Simulation summary

Crystal & Symmetry & Functional & Lowest zone-centre optic mode frequency (negative when imaginary) [cm-1] \\
\hline
HgZnS2 & P3m1 & Stillinger-Weber (force field) & 29.28 \\